Simulation summary

Crystal & Symmetry & Theory & ε_1 at 633 nm & Imaginary part of the dielectric constant at a wavelength of 633 nm \\
\hline
SrCa2Zn4 & Immm, #71 & r²SCAN & -14 & 8.7 \\
Ca5Ag3 & I4/mcm, #140 & r²SCAN & -11 & 6.3 \\
Hf3TiIn2C2 & P3m1, #156 & r²SCAN & 4.4 & 17 \\
CuRhSe4 & C2/m & r²SCAN & -5.1 & 25 \\
Ta5Nb2W5 & C2/m & r²SCAN & -0.96 & 21 \\
Cu3Zn2Ga & Cmmm, #65 & r²SCAN & -7.2 & 13 \\
Zr6RhSn2 & P-62m, #189 & r²SCAN & -0.72 & 20 \\
CaAl3 & R-3m, #166 & r²SCAN & -13 & 25 \\
La3Pd3Te4 & I-43d, #220 & r²SCAN+rVV10 & 21 & 13 \\
ThCoGa4 & Cmcm, #63 & r²SCAN & -0.33 & 29 \\
NbPd12In3 & P4/mmm, #123 & r²SCAN & -10 & 32 \\
BaAgAu2Zn2 & P-3m1, #164 & r²SCAN & -5.4 & 13 \\